Computed values

Within r2SCAN, Rh on Ga's site in beta-Ga2O3 (C2/m) (in its lowest form at each charge) (remark: the supercell may bias an open shell's anisotropy; not checked against measurements) is found to have a formation energy shift per percent of tensile biaxial (001) strain, q = +1, at E_F = E_V of -24 meV/% and a strain derivative of the defect formation energy under uniaxial tension along [100], charge state +1, Fermi level at the VBM of 10 meV/%.

Within HSE06 ΔSCF on r2SCAN+rVV10 geometries, an O atom (bonded to 2 Ge of the surface) of reacted N2O (split into N2 (with no bond to the surface) and O (on Ge)) on bare Ge(100), with buckled dimers (p(2×2)) (coverage 0.78 per nm²) (remark: other products may be lower) is found to have an O 1s BE (vs. E_vac of the adsorbate-free surface, one-point calibration to experiment) of 534.66 eV.

The reaction Ru(dmbd)(CO)3 → Ru(dmbd)(CO)2* + CO* (Ru(dmbd)(CO)3 = tricarbonyl(2,3-dimethylbutadiene)ruthenium) at a full inhibitor layer of acetic acid (bound by AcOH → C2H3O2* + ½ H2; 7.6 per nm²) on bare (0001) face of ruthenium (1.57 nm² cell) was studied in rev-vdW-DF2//r2SCAN+rVV10 (remark: not checked against measurements; a surface atom is drawn up, over an unknown barrier; other bonds change too; the inhibitors move aside, over an unknown barrier; the top may be a constrained point on the way into the layer), where its apparent activation energy relative to the separated reactants equals 5.04 eV.

Within LAK on r2SCAN geometries, an O atom (bonded to 1 Ga and 2 Zn; 3.40 Å from the defect) at an O vacancy (charge 0; the missing O was bonded to 2 In and 1 Ga; nearest metals In at 2.0 Å, In at 2.4 Å, Ga at 2.6 Å, Zn at 3.1 Å and In at 3.8 Å) in In-Ga-Zn oxide (amorphous, 1:1:2 metal atomic ratio) (remark: such values missed their lab check; a learned potential made the glass) is found to have a C_Q (e²qQ/h) of ¹⁷O of 4.02 MHz.

Within DD-PBE0 on HSE06 geometries, N-site O next to an interstitial F atom in wurtzite gallium nitride (P63mc) (charge +1, spin 1/2, about C1 symmetry, nucleus: Ga with 4 N at 1.89 to 1.95 Å, 1.89 Å from the atom with the most spin) (remark: this charge is never the stable one; the isotropic part lacks core polarization) is found to have a gallium-69 contact hyperfine constant of -101 MHz and an anisotropic part (A∥ − a_iso)/2 of the ⁶⁹Ga hyperfine interaction of 2.15 MHz.

Within PBE0-D3(BJ)//ωB97X-D3(BJ), the gas-phase dissociative electron attachment e⁻ + YCl3(SMe2) → YCl2(SMe2)⁻ (as loosely held pieces) + Cl (remark: not checked against measurements; a ground state's spin is unsure) is found to have a thermochemical onset at 0 K of 4.94 eV.

Within rev-vdW-DF2//r2SCAN+rVV10, the reaction MoCl5 → MoCl4* + Cl* at a full inhibitor layer of 1-hexyne (bound by BuCCH → C6H9* + ½ H2; 5.4 per nm²) on bare W(110) (1.48 nm² cell) (remark: not checked against measurements; an unconfirmed saddle; the top may be a constrained point on the way into the layer) is found to have an apparent activation energy relative to the separated reactants of 0.82 eV and a change in transition-state energy due to the inhibitor (inhibited − uninhibited, most favorable site on each) of 6.96 eV.

Within r2SCAN + harmonic transition-state theory, near-interfacial V_O in an amorphous ZrO2/Al2O3 bilayer, both layers amorphous (5.4 Å into the amorphous ZrO2 from interface 1, total charge +1, reaction: H in the O vacancy → the vacancy + H on a nearby anion) (remark: one path at one site in one model; only H's modes are counted; no tunnelling; not checked against measurements) is found to have a forward kinetic isotope effect, k_H/k_D, at 125 °C of 1.6 and a forward kinetic isotope effect, k_H/k_D, at 400 °C of 1.5.

The reaction Si-O + NH3 → Si-NH2 + H-O of one molecule with one Si-O bond in Al2SiO5 in non-crystalline form (at one 1.61 Å bond picked as typical, with the attacked Si bonded to 4 O, and the leaving O to 1 Si and 1 Al at an angle of 150° to the bond) was studied in r2SCAN on r2SCAN+rVV10 geometries (remark: not checked against measurements; a learned potential made the glass; other bonds change too; the search is unsure in glasses with a metal), where its E(pre-reaction complex) − E(empty glass) − E(free molecule) equals 1.70 eV.

Te on Si's site at the 90° Shockley partial in Si (Fd-3m) (Burgers vector 1/6⟨112⟩, line along ⟨110⟩, glide plane (111), core structure: glide set, with the double-period reconstruction, one defect per 15.4 Å of line) was studied in dielectric-dependent r2SCAN hybrid on r2SCAN geometries (remark: the same calculation in r2SCAN missed its lab check), where its binding energy to the dislocation (positive = attractive) for a mid-gap Fermi level, charge state +1 at the core and +2 in the bulk equals 0.71 eV.

Within ωB97M-V//r2SCAN+rVV10, SiMe3(NMe2) adsorbed on a free monolayer of WS2 (coverage 0.72 per nm², intact) (remark: not checked against measurements) is found to have an E_ad (negative values indicate attraction to the surface) of -0.66 eV.

Within vdW-DF2, C2H6 adsorbed on the clean NiAl(110) surface (coverage 1.08 per nm², intact) (remark: the same calculation in r2SCAN+rVV10 missed its lab check) is found to have an E_ad (negative values indicate attraction to the surface) of -0.19 eV.

Within PBEsol on HSE06+D3(BJ) geometries, the model's 84 N atoms bonded to three B in the h-BN in a stack of h-BN on monolayer WSe2 (remark: atoms' shifts narrowly missed their lab check; one small model of the interface) is found to have a mean initial-state N 1s binding-energy shift (relative to the mean line inside the h-BN) of 0.01 eV, a lowest initial-state N 1s binding-energy shift (relative to the mean line inside the h-BN) of 0.00 eV and a highest initial-state N 1s binding-energy shift (relative to the mean line inside the h-BN) of 0.03 eV.

SiBrCl2* → SiCl2* + Br* on the Si-terminated (10-11) surface of hexagonal MoSi2 was studied in RPBE//rev-vdW-DF2 (remark: the surface itself rearranges), where its activation energy (E_a) relative to the adsorbed reactant state equals 0.34 eV.

A neutral S atom on Si's site in Cl-covered Si(001)-2×1 (2.36 nm² cell) was studied in RPBE//r2SCAN+rVV10 (remark: r2SCAN+rVV10 missed its lab check), where its energy of the atom in the third layer between the dimer rows relative to the ninth layer equals 0.09 eV, its layer-9-to-layer-4 segregation energy, inter-row position, negative values favour segregation equals 0.00 eV, its segregation energy from layer 9 to layer 4 (beneath a dimer row), negative if favorable equals -0.10 eV, its E_seg(9→6), negative = favourable equals 0.00 eV and its segregation energy from the ninth atomic layer to the top atomic layer, with that site's Cl gone to the gas as ½ Cl2 (negative if favourable) equals 0.06 eV.

Within r2SCAN+rVV10, a full inhibitor layer of (dimethylamino)dimethyl(octyl)silane (bound by SiMe2(nOct)(NMe2) → SiC12H28N* + ½ H2) on bare Cu(111) (1.48 nm² cell, 1.3 molecules per nm²) is found to have a work function of 3.48 eV.

gaseous SF3Cl (name: chlorotrifluorosulfur) was studied in ωB97M-V//ωB97X-D3(BJ) (remark: not checked against measurements; spin-contaminated), where its vertical detachment energy (VDE) of the anion equals 4.30 eV.

Within HSE06-D3//r2SCAN+rVV10, EtOH adsorbed on fluorinated monoclinic HfO2(-111), with 18.3 F per nm² (coverage 0.76 per nm², intact) (remark: not checked against measurements; the surface is metastable, as it has a lower form; a bond of the surface opens) is found to have an E_ad (negative values indicate attraction to the surface) of -1.43 eV.

An N atom (bonded to 2 H and C, and to Al of the surface) of intact adsorbed aniline on amorphous Al2O3 with 7.2 F atoms/nm² (coverage 0.90 per nm²) was studied in r2SCAN on r2SCAN+rVV10 geometries (remark: one small patch, and a learned potential made the glass; the surface is metastable, as it has a lower form; a bond of the surface opens), where its N Bader charge (ground state) equals -1.35 e, its net Bader charge of the core-ionized nitrogen atom, core-hole charge included equals -1.29 e and its Bader electrons gained by the adsorbate upon core-hole creation (overestimates the charge transfer) equals 0.11.

alpha-diniobium carbide (Pnma) (r2SCAN structure, axes b < c < a) was studied in r2SCAN + Boltzmann transport with a constant mean free path (remark: this method missed its lab check), where its ordinary Hall coefficient R_0 at 295 K in a weak field parallel to a (negative for electron-like carriers) equals -12.5 ×10⁻¹⁰ m³/C, its initial slope dρ_H/dB of the ordinary Hall resistivity for B ∥ b at 295 K (negative if electron-like) equals -23.3 ×10⁻¹⁰ m³/C, its ordinary Hall coefficient R_0 in the low-field limit (T = 295 K, H ∥ c, negative for electrons) equals -11.0 ×10⁻¹⁰ m³/C and its directional mean of the ordinary Hall coefficient for ω_cτ ≪ 1 at 295 K (R_H < 0 for electrons) equals -15.6 ×10⁻¹⁰ m³/C.

Within r2SCAN-D4//ωB97X-D3(BJ), gaseous IrMe (name: methyliridium) (remark: not checked against measurements) is found to have an IP_vert of 8.32 eV, an AIE of 8.30 eV, a vertical EA of 1.04 eV, an adiabatic electron affinity E_ea of 1.10 eV and a vertical detachment energy (VDE) of the anion of 1.09 eV.

Within RPBE ΔSCF on r2SCAN+rVV10 geometries, a surface Co atom (bonded to 9 Co, and to Cl of the adsorbate; level with the adsorbate-free surface's top heavy atom; one of 6 alike) beside reacted MoOCl4 (split into Cl2MoO (on Co) and 2 × Cl (on Co)) on bare Co(0001) (coverage 1.19 per nm²) (remark: its lab check passed, but had no case like this; other products may be lower; about the mean of a spin-split line) is found to have a binding energy offset of the cobalt 2p3/2 photoemission peak from the substrate's own peak of -0.20 eV.

rhombohedral BaLi2Mg2Si2 (R-3m) (r2SCAN structure) was studied in r2SCAN+SOC + Boltzmann transport with a constant mean free path (remark: not checked against measurements; its Fermi surface is small, so slight doping could change this greatly; it has a gap, or nearly one, in some functional, so may be no metal), where its Δρ_⊥/ρ_0 (orbital, averaged over three axes, Bλ = 100 T·nm) equals 4.5 %, its Δρ_⊥/ρ_0 (orbital, averaged over three axes, Bλ = 1000 T·nm) equals 210 %, its orbital magnetoresistance with field parallel to current (average of three axes, B times mean free path = 100 T nm) equals 1.5 % and its orbital magnetoresistance with field parallel to current (average of three axes, B times mean free path = 1000 T nm) equals 28 %.

the surface reaction SiF2CH3_ads → SiFCH3_ads + F_ads on NiSi(111), Ni/Si termination was studied in harmonic transition-state theory on RPBE//rev-vdW-DF2, where its log10 of the forward rate constant in s⁻¹ at 200 °C equals 3.6, its log10 of the forward rate constant in s⁻¹ at 300 °C equals 5.1, its log10 of the forward rate constant in s⁻¹ at 400 °C equals 6.2 and its lg(k_rev/s⁻¹) at 300 °C, site-normalised, unit coverages equals 2.7.